Computed values

## CH₈GaN in C2/c
r2SCAN+rVV10 results
energy separation ΔE to the next valence band: 0.00 eV

## Cs₂Ag₂HfS₄ in C222
r2SCAN+rVV10 results
energy separation ΔE to the next valence band: 0.18 eV

## Al₂SbTe₄ in P4/nnc
r2SCAN+rVV10 results
energy separation ΔE to the next valence band: 0.00 eV

## C₁₁H₉NO₂ in P-1
r2SCAN+rVV10 results
energy separation ΔE to the next valence band: 0.01 eV

## BaAl₂Ti₂O₈ in P-3
r²SCAN results
energy separation ΔE to the next valence band: 0.00 eV

## CaSn2F6 in C2/c
r²SCAN results
energy separation ΔE to the next valence band: 0.37 eV

## CaLa₂Te₄ in I-42d
r2SCAN+rVV10 results
energy separation ΔE to the next valence band: 0.00 eV

## RbLiHfF₆ in P-31c
r²SCAN results
energy separation ΔE to the next valence band: 0.00 eV

## Rb₂K₂OI₂ in I4/mmm
r2SCAN+rVV10 results
energy separation ΔE to the next valence band: 0.00 eV

## CF-type CaAl₂O₄
r²SCAN results
energy separation ΔE to the next valence band: 0.00 eV

## LuBiCd2O6 in R-3
r²SCAN results
energy separation ΔE to the next valence band: 0.00 eV

## HfTi₂Pt₄Sb₄ in I-42m
r²SCAN results
energy separation ΔE to the next valence band: 0.00 eV

## AlNS2Cl4 in Pnma
r2SCAN+rVV10 results
energy separation ΔE to the next valence band: 0.00 eV

## C₉H₃BCl₄F₂N₂ in P-1
r2SCAN+rVV10 results
energy separation ΔE to the next valence band: 0.06 eV

## BaZnBe₂(BO₃)₂F₂ in P-3
r²SCAN results
energy separation ΔE to the next valence band: 0.13 eV

## Tl₃La₃HfS₈ in R-3m
r2SCAN+rVV10 results
energy separation ΔE to the next valence band: 0.29 eV